Calculated properties

With PBE, we obtain for monoclinic VSiC$_2$ (space group No. 6) a mean density of states in a window of roughly ±0.4 eV centred on E$_F$ of 0.299 states/eV per atom.
Calculations on Zr3Ti4N7 (space group Immm) with r²SCAN yield a mean density of states in a window of roughly ±0.4 eV centred on E$_F$ of 0.386 states/eV per atom.
With PBE, we obtain for Ag6AsPO8 (space group P23) (at 12 GPa) (remark: doubtful) a mean density of states in a window of roughly ±0.4 eV centred on E$_F$ of 0.075 states/eV per atom.
With LDA, we obtain for Mn3Co2NiPb6 (space group Cmmm) (remark: doubtful: the average over energy may be far from the value at the Fermi level itself, and can even change the other way) a mean density of states in a window of roughly ±0.4 eV centred on E$_F$ of 0.789 states/eV per atom.
With LDA, we obtain for orthorhombic W$_2$ThLaB$_8$ (space group No. 38) (-1.5% isotropic strain within the (001) plane) a mean density of states in a window of roughly ±0.4 eV centred on E$_F$ of 0.235 states/eV per atom.
With PBE, we obtain for hexagonal NaPd$_2$ (space group No. 194) (-2.4% isotropic strain within the (0001) plane) a mean density of states in a window of roughly ±0.4 eV centred on E$_F$ of 0.600 states/eV per atom, a strain energy per atom of 12.57 meV/atom and an average in-plane stress (σ$_{xx}$ + σ$_{yy}$)/2 (tensile > 0) of -4.648 GPa.
With r2SCAN+rVV10, we obtain for InVTe4 (space group P-6m2) (no spin) (remark: doubtful) a mean density of states in a window of roughly ±0.4 eV centred on E$_F$ of 0.731 states/eV per atom.
With LDA, we obtain for TaVO4 (space group P-421m) a mean density of states in a window of roughly ±0.4 eV centred on E$_F$ of 0.366 states/eV per atom, a spin polarization near the Fermi level of 85.58 % and a largest atomic spin magnetic moment of 1.681 μB.
Calculations on Ta3NbS10 (space group Pmm2) with PBEsol yield a mean density of states in a window of roughly ±0.4 eV centred on E$_F$ of 0.455 states/eV per atom.
With PBE+D3(BJ), we obtain for VW2NbS8 (space group Pmm2) a mean density of states in a window of roughly ±0.4 eV centred on E$_F$ of 0.317 states/eV per atom, a spin polarization near the Fermi level of -13.21 % and a largest atomic spin magnetic moment of 0.661 μB.
With PBEsol, we obtain for cubic tungsten dioxide (space group No. 205) (in the unit cell of SnO$_2$) a mean density of states in a window of roughly ±0.4 eV centred on E$_F$ of 1.113 states/eV per atom, a G$_{VRH}$ of 52.60 GPa, an aggregate Young's modulus Y (VRH) of 145.4 GPa, a second-order elastic constant C$_{11}$ of 283.6 GPa, a second-order elastic constant C$_{12}$ of 165.9 GPa and a second-order elastic constant C$_{44}$ of 48.81 GPa.
Calculations on tetragonal TaCu$_2$LaBa$_2$O$_8$ (space group No. 123) with PBEsol (remark: doubtful) yield a mean density of states in a window of roughly ±0.4 eV centred on E$_F$ of 0.161 states/eV per atom.